Simulation summary

harmonic transition-state theory on optB88-vdW//rev-vdW-DF2 predicts that the reaction cyclo[CCCHCHCH]* → CCHCHCHC* on Al-terminated Al3Ti(110) (remark: the same calculation in rev-vdW-DF2 missed its lab check on barriers) has a 200 °C forward rate constant, log10(k/s⁻¹) of 8.2, a 300 °C forward rate constant, log10(k/s⁻¹) of 9.1, a 400 °C forward rate constant, log10(k/s⁻¹) of 9.7 and a log10(k_rev/s⁻¹) at 300 °C of 11.8.
harmonic transition-state theory on RPBE//rev-vdW-DF2 predicts that the elementary step Mo(HF)(NH)F2* → Mo(NH)F2* + HF* on the Mo/N termination of β-Mo2N(001) has a 200 °C forward rate constant, log10(k/s⁻¹) of 10.1, a 300 °C forward rate constant, log10(k/s⁻¹) of 10.7, a 400 °C forward rate constant, log10(k/s⁻¹) of 11.1 and a log10 of the site-normalized backward rate constant in s⁻¹ at unit coverages, 300 °C of 5.3.
harmonic transition-state theory on RPBE//rev-vdW-DF2 gives Co(CH2CHCH2)(CO)* → Co(CO)* + CH2CHCH2* on Co/Si-terminated CoSi2(110) (remark: a much lower path may exist) a 200 °C forward rate constant, log10(k/s⁻¹) of -2.2, a 300 °C forward rate constant, log10(k/s⁻¹) of 0.4, a 400 °C forward rate constant, log10(k/s⁻¹) of 2.1 and a log10 of the site-normalized backward rate constant in s⁻¹ at unit coverages, 300 °C of -11.2.
harmonic transition-state theory on r2SCAN+rVV10//rev-vdW-DF2 predicts that acac loss from adsorbed Zn(C2H5)(acac), giving Zn(C2H5)* + acac*, on Rh(111) (acac: acetylacetonate) (remark: the same calculation in rev-vdW-DF2 missed its lab check on barriers; the slab's lower magnetic state isn't used) has a 200 °C forward rate constant, log10(k/s⁻¹) of 9.0, a 300 °C forward rate constant, log10(k/s⁻¹) of 9.7, a 400 °C forward rate constant, log10(k/s⁻¹) of 10.2, a log10 of the site-normalized backward rate constant in s⁻¹ at unit coverages, 300 °C of 10.9 and a log10 of the reaction probability per gas-surface collision at 300 °C of 0.0.
harmonic transition-state theory on r2SCAN+rVV10//rev-vdW-DF2 predicts that the Cl-transfer step from adsorbed BH2Cl to the Ir(111) surface, BH2Cl* → BH2* + Cl* (remark: the same calculation in rev-vdW-DF2 missed its lab check on barriers; the barrier may be far too high, as the path may not begin at the reactant's lowest pose; further bonds break past the saddle) has a 200 °C forward rate constant, log10(k/s⁻¹) of -0.1, a 300 °C forward rate constant, log10(k/s⁻¹) of 2.3, a 400 °C forward rate constant, log10(k/s⁻¹) of 4.1, a log10 of the site-normalized backward rate constant in s⁻¹ at unit coverages, 300 °C of -1.2 and a log10 of the reaction probability per gas-surface collision at 300 °C of 0.0.
harmonic transition-state theory on optB88-vdW//rev-vdW-DF2 predicts that the reaction EtCpH* → (EtCp)* + H* on Ru(10-11) (EtCpH: 1-ethylcyclopentadiene) (remark: the same calculation in rev-vdW-DF2 missed its lab check on barriers) has a 200 °C forward rate constant, log10(k/s⁻¹) of 11.6, a 300 °C forward rate constant, log10(k/s⁻¹) of 12.0, a 400 °C forward rate constant, log10(k/s⁻¹) of 12.2, a log10 of the site-normalized backward rate constant in s⁻¹ at unit coverages, 300 °C of 5.7 and a log10 of the reaction probability per gas-surface collision at 300 °C of 0.0.
harmonic transition-state theory on rev-vdW-DF2 gives the F-transfer step from adsorbed SiHF3 to the Mo(111) surface, SiHF3* → SiHF2* + F* (remark: this method missed its lab check on barriers; it probably has a faster way to split; the saddle is mainly another motion than the bond's breaking) a 200 °C forward rate constant, log10(k/s⁻¹) of 10.7, a 300 °C forward rate constant, log10(k/s⁻¹) of 11.0, a 400 °C forward rate constant, log10(k/s⁻¹) of 11.2, a log10 of the site-normalized backward rate constant in s⁻¹ at unit coverages, 300 °C of -4.0 and a log10 of the reaction probability per gas-surface collision at 300 °C of -1.8.
harmonic transition-state theory on RPBE//rev-vdW-DF2 predicts that the surface reaction TaNCl3(a) → TaNCl2(a) + Cl(a) on the N termination of ε-TaN(10-11) has a 200 °C forward rate constant, log10(k/s⁻¹) of 12.2, a 300 °C forward rate constant, log10(k/s⁻¹) of 12.2, a 400 °C forward rate constant, log10(k/s⁻¹) of 12.2 and a log10 of the site-normalized backward rate constant in s⁻¹ at unit coverages, 300 °C of 6.1.
harmonic transition-state theory on rev-vdW-DF2 predicts that loss of one H atom from adsorbed CH3NH2 to the surface, forming CH2NH2* and H*, on Si-terminated MoSi2(112) in the tetragonal phase (remark: this method missed its lab check on barriers; the barrier may be too low, as DFT didn't follow the whole path) has a 200 °C forward rate constant, log10(k/s⁻¹) of -3.0, a 300 °C forward rate constant, log10(k/s⁻¹) of -0.2, a 400 °C forward rate constant, log10(k/s⁻¹) of 1.9, a log10 of the site-normalized backward rate constant in s⁻¹ at unit coverages, 300 °C of 0.1 and a log10 of the reaction probability per gas-surface collision at 300 °C of -6.5.
harmonic transition-state theory on optB88-vdW//rev-vdW-DF2 gives the reaction SiFI* → SiI* + F* on Si-terminated NiSi2(111) (remark: the same calculation in rev-vdW-DF2 missed its lab check on barriers; only an estimate, as no saddle converged) a 200 °C forward rate constant, log10(k/s⁻¹) of 5.6, a 300 °C forward rate constant, log10(k/s⁻¹) of 6.8, a 400 °C forward rate constant, log10(k/s⁻¹) of 7.7 and a log10 of the site-normalized backward rate constant in s⁻¹ at unit coverages, 300 °C of 3.8.
harmonic transition-state theory on r2SCAN+rVV10//rev-vdW-DF2 gives *CH3NH → *CH3 + *NH on the Si-terminated (10-12) facet of TaSi2 (remark: the same calculation in rev-vdW-DF2 missed its lab check on barriers; the surface itself rearranges) a 200 °C forward rate constant, log10(k/s⁻¹) of -8.9, a 300 °C forward rate constant, log10(k/s⁻¹) of -4.9, a 400 °C forward rate constant, log10(k/s⁻¹) of -2.0 and a log10 of the site-normalized backward rate constant in s⁻¹ at unit coverages, 300 °C of -12.8.
harmonic transition-state theory on r2SCAN+rVV10//rev-vdW-DF2 gives the reaction SiI* → I* + Si* on Si-terminated C49-TiSi2(021) (axes a < c < b) (remark: the same calculation in rev-vdW-DF2 missed its lab check on barriers; the barrier may be too low, as DFT didn't follow the whole path) a 200 °C forward rate constant, log10(k/s⁻¹) of 7.4, a 300 °C forward rate constant, log10(k/s⁻¹) of 8.2, a 400 °C forward rate constant, log10(k/s⁻¹) of 8.9 and a log10 of the site-normalized backward rate constant in s⁻¹ at unit coverages, 300 °C of 5.0.
harmonic transition-state theory on rev-vdW-DF2 predicts that the reaction Al(C2H5)Cl* → Al(C2H5)* + Cl* on Al-terminated θ-CuAl2(001) (remark: this method missed its lab check on barriers) has a 200 °C forward rate constant, log10(k/s⁻¹) of 8.6, a 300 °C forward rate constant, log10(k/s⁻¹) of 9.4, a 400 °C forward rate constant, log10(k/s⁻¹) of 9.9 and a log10 of the site-normalized backward rate constant in s⁻¹ at unit coverages, 300 °C of 10.5.
harmonic transition-state theory on rev-vdW-DF2 gives RhH(PF3)4* → RhH(PF3)3* + PF3* on Al/Rh-terminated RhAl(110) (remark: this method missed its lab check on barriers) a 200 °C forward rate constant, log10(k/s⁻¹) of 6.6, a 300 °C forward rate constant, log10(k/s⁻¹) of 7.7, a 400 °C forward rate constant, log10(k/s⁻¹) of 8.5, a log10 of the site-normalized backward rate constant in s⁻¹ at unit coverages, 300 °C of -19.1 and a log10 of the reaction probability per gas-surface collision at 300 °C of -5.3.